At the HSE level, trigonal MgCdBe2S4 (P3m1) shows a theoretical smallest direct gap of 3.252 eV, a shear modulus (Hill average) of 25.78 GPa, a Young's modulus (Hill average) of 69.00 GPa, an elastic constant C11 of 102.8 GPa, an elastic constant C12 of 46.64 GPa and an elastic constant C13 of 45.68 GPa.

At the GGA-PBEsol level, cubic Pb2CdSeO6 (Fm-3m) shows a theoretical smallest direct gap of 0.396 eV.

According to DD-r²SCANH, tetragonal Zn2HgS2Te (I-4m2) (at 1.5 gigapascals) has a theoretical smallest direct gap of 1.357 eV.

According to LDA, HfTiMo2O10 (P-1) has a theoretical smallest direct gap of 2.302 eV.

According to LDA, SrSn2Se3 (Immm) (-2.4% uniaxial strain along [010]) has a theoretical smallest direct gap of 0.588 eV.

At the HSE level, Sr2ZrO2Se2 (I4/mmm) shows a theoretical smallest direct gap of 2.825 eV, a shear modulus (Hill average) of 49.85 GPa, a Young's modulus (Hill average) of 122.2 GPa, an elastic constant C11 of 197.0 GPa, an elastic constant C12 of 80.49 GPa and an elastic constant C13 of 24.34 GPa.

At the TASK level, rhombohedral Cd2InSbO6 (R3) (+0.75% uniaxial deformation along [0001]) shows a theoretical smallest direct gap of 2.208 eV.

According to HSE, tetragonal ordered Sr0.8Ba0.2O (I4/m) has a theoretical smallest direct gap of 3.986 eV.